Calculated properties

* Ca2Pd2Sb(010) surface (Fdd2): r2SCAN work function 3.29 eV
* C4HfSc5(100) surface (C2/m): r²SCAN+rVV10 work function 3.50 eV
* Ga2InNi3(0001) surface (P6/mmm), NM calculation: r2SCAN work function 4.35 eV
* BaPd2Zn2(101) surface (Fddd): r2SCAN work function 3.22 eV
* B6Hf2Y(11-26) surface (P6/mmm): r2SCAN work function 3.55 eV
* face-centered cubic aluminium(311) surface: r2SCAN work function 4.26 eV; vs lab value: Al (Fm-3m): work function 4.1 eV (metal in Al-SiO2-Si contact)
* ordered Zr0.25Ti0.75(10-10) surface (P6_3/mmc): r2SCAN work function 3.77 eV
* Au2GaMg(11-20) surface (P6_3/mmc): r²SCAN+rVV10 work function 4.65 eV
* Zn4Al (R-3m), (01-15) surface: r2SCAN work function 4.16 eV
* antiperovskite CCo3Mg(111) surface: r2SCAN work function 4.61 eV
* L12 Ag3Au(110) surface (Pm-3m): r2SCAN work function 4.40 eV
* Ti2Zr(11-22) surface (P6/mmm): LDA work function 4.01 eV
* CuSSb(201) surface (Pnma): r2SCAN work function 4.62 eV
* Ga5Pd13(40-1) surface (C2/m): r2SCAN work function 4.64 eV
* Ni3PdGe4 (P21/m), (012) surface, no spin: r2SCAN work function 4.72 eV
* Mg2AgAl (Fm-3m), (110) surface: r2SCAN work function 3.97 eV
* Cu2PTi(112) surface (I4_1/amd): r2SCAN work function 4.29 eV
* Dy2Ni3Si5(010) surface (Ibam), NM calculation: r2SCAN work function 4.33 eV
* B2Fe3Ni3(10-2) surface (P2_1): r2SCAN work function 4.66 eV
* B2 FeCo (Pm-3m), (210) surface: RPBE work function 4.17 eV
* Ca2In(210) surface (Pnma): r²SCAN+rVV10 work function 3.15 eV
* ordered NiGe0.5Si0.5(001) surface (P2_1/m), NM calculation: r²SCAN+rVV10 work function 4.60 eV
* Ni3In6Pb (Pmmn), (011) surface, no spin: r2SCAN work function 4.07 eV
* GaSnY2(20-1) surface (P2_1/m): r²SCAN+rVV10 work function 3.42 eV